r²SCAN gives the (001) face of Mn2LaSi2 (I4/mmm) a workfunction of 2.23 eV.
r²SCAN gives the (100) face of rock-salt tin antimonide a workfunction of 4.33 eV.
r²SCAN predicts that the (100) face of Sn4ZnTc (I4/mcm) has a workfunction of 4.46 eV.
r²SCAN gives the (310) surface of Sc2AlSi2 (P4/mbm) a workfunction of 3.90 eV.